Calculated properties

## AsC₂PTi₄ (space group P6̄m2), (112̄0) slab, 7.8 Å slab
GGA-PBEsol results
work function: 4.0 eV